Crystal; Symmetry; Case; Theory; Remark; Result
monoclinic HfO2; P21/c; La on Hf's site next to N on O's site, charge -1, spin 1/2, on the O site with 4 Hf at a mean 2.20 Å, about C1 symmetry, nucleus: Hf with 6 O at 2.04 to 2.32 Å and 1 N at 2.17 Å, 2.17 Å from the atom with the most spin; hybrid DFT (HSE06); this charge is never the stable one; "net spin on the atom (in its Voronoi cell) -0.003 electrons; net s spin on the atom (in its PAW sphere) -0.001 electrons; net p spin on the atom (in its PAW sphere) -0.001 electrons; net d spin on the atom (in its PAW sphere) -0.003 electrons"
4H-SiC; P63mc; F on C's site next to Si on C's site, 4H polytype, charge 0, spin 1/2, on the quasi-cubic site of C and the quasi-cubic site of C, about C1 symmetry, nucleus: Si with 4 C at 1.85 to 1.90 Å, 2.97 Å from the atom with the most spin; r2SCAN on HSE06 geometries; -; net spin on the atom (in its Voronoi cell) 0.015 electrons